non-crystalline HfO2 with 6.7 surface OH groups per square nanometer, reaction toluidine → toluidine* (which only swaps a proton with the surface; toluidine = p-toluidine), 1.19 nm² supercell; r²SCAN+rVV10 (remark: one patch of a glass that a learned potential made); transition-state Bader charge of the reacting Hf atom 2.73 e; transition-state Bader charge of the reacting O atom -1.23 e; transition-state Bader charge of the reacting N atom -1.28 e; transition-state Bader charge of the reacting H atom 0.65 e